Simulation summary

Calculations on K4Hf5O12 (P-3m1, trigonal) with PBEsol yield a self-trapped electron level below the conduction band edge (polaron equations) of 1.18 eV, a maximum ionic displacement upon electron self-trapping of 0.150 Å, a root-mean-square radius of the electron polaron of 3.0 Å, a stabilisation energy for electron self-trapping in the polaron-equation approach of 0.32 eV, a hole polaron eigenvalue above the VBM from the ab initio polaron equations of 1.72 eV and a largest atomic displacement in the hole polaron of 0.18 Å.
With r2SCAN, we obtain for Mn3Rh13 (Amm2, orthorhombic) an incompressibility of 231 GPa.
With Boltzmann equation in r2SCAN+U, with Sb's mass set to 209, we obtain for Fe2Al2Sb2O9 (Pbam, orthorhombic) (temperature: 300, mass of: Sb, mass: 209.0) (remark: without scattering by spins) a κ_lat,b(300 K) from r²SCAN+U BTE calculations with the mass of one atomic species changed of 8.69 W m⁻¹ K⁻¹ and a r²SCAN+U Boltzmann transport lattice thermal conductivity κ_lat along c at 300 K with one element assigned a different mass of 11.22 W m⁻¹ K⁻¹.
With derived from AMSET without the carriers' screening of phonons (r2SCAN's bands fitted to HSE06's, with spin-orbit coupling), and from the phonons' Boltzmann equation (r2SCAN), we obtain for Cu2ZnSiSe3S (Cm, monoclinic) an n-type zT_max at 900 K with κ_lat extrapolated from 300 K of 0.353.
With r2SCAN+rVV10, we obtain for K2NaAlAs2 (Ibam, orthorhombic) a ΔH_f of -0.73 eV per atom.
Calculations on ScInSn (Cmcm, orthorhombic) with Eliashberg theory (on r2SCAN's linear response, with PBEsol's spin-orbit correction) yield a γ (r2SCAN, with SOC correction if any) of 5.90 mJ/(mol K²), a r2SCAN superconducting critical temperature from the anisotropic Eliashberg equations with any spin–orbit coupling (SOC) correction applied of 0.5 K, an electron-phonon coupling parameter λ_el-ph of 0.44, an isotropic Eliashberg T_c of 0.4 K, a clean-limit London penetration depth (r2SCAN, with any spin-orbit correction) of 51 nm and a r2SCAN superconducting coherence length in the clean limit, including any spin-orbit correction of 1316 nm.
With r2SCAN, we obtain for Sc2NCl2 (P-3m1, trigonal) a bulk resistivity at room temperature of 39.9 μΩ cm.
With r2SCAN+D4, we obtain for 1T-TiSe2 (P-3m1) a principal plasma energy ratio ħω_p,mid/ħω_p,max of 1 and a solar absorptance α_s (flat surface) of 58 %.
Calculations on Ca2BiF (P2_1/c, monoclinic) with HSE06 yield a theoretical smallest direct band-gap energy E_g,dir of 1.52 eV and a bandgap calculated with spin–orbit coupling (SOC) of 1.09 eV.
Experimentally, Pr2O2Se (P-3m1) has a density of 6.65 g/cm³ (hexagonal). Calculations on Pr2O2Se (P-3m1, trigonal) with r2SCAN+rVV10 yield a crystal density of 6.54 g/cm3 and a decomposition energy (negative if stable) of -119 meV atom⁻¹.
Calculations on Ga2SiTe (I-42d, tetragonal) with G0W0 from r2SCAN yield an electron energy at the onset of rapid impact ionization from G0W0 of 4.48 eV, a theoretical E_g (G0W0, as used in the ionization rates) of 1.59 eV, an onset of fast hole impact ionization (II) in one-shot GW of 4.2 eV and a G_0W_0 lifetime τ_e at E − E_CBM = 15 eV of 0.45 fs.
With r2SCAN, we obtain for Li2HfWO6 (R3, rhombohedral) an incompressibility of 127 GPa.
With r2SCAN, from the Fermi surface, we obtain for TaRh4Ga3 (I4/mmm, tetragonal) a ⟨ħω_p⟩ of 4.16 eV.
Calculations on BaB2Se6 (Cmce, orthorhombic) with r2SCAN yield a crystal density of 4.55 g/cm3, a decomposition energy (negative if stable) of 4 meV atom⁻¹ and a cohesive energy (E_coh) of 3.98 eV per atom.
With r2SCAN, we obtain for Cu3SbS3 (P2_12_12_1, orthorhombic) a modulus of rigidity (G) of 17 GPa and an E of 45 GPa.
Calculations on defect chalcopyrite CdGa2Te4 (I-4, tetragonal) with Boltzmann equation in r2SCAN+rVV10 yield a wave-like tunneling fraction of the lattice thermal conductivity at 300 K from the Boltzmann transport equation with r2SCAN of 1.00 %, a ratio of largest to smallest principal lattice thermal conductivity at 300 K from the phonon Boltzmann equation at the r²SCAN level of 1.16, a r2SCAN BTE phonon thermal conductivity κ_ph in the direction of poorest heat conduction at 300 K of 3.32 W m⁻¹ K⁻¹, an average phonon broadening relative to mode frequency at 300 K from the BTE with the r2SCAN functional of 1.00 % and an isotropically averaged lattice contribution to the thermal conductivity at 300 K (vdW-corrected r2SCAN) of 3.49 W m⁻¹ K⁻¹.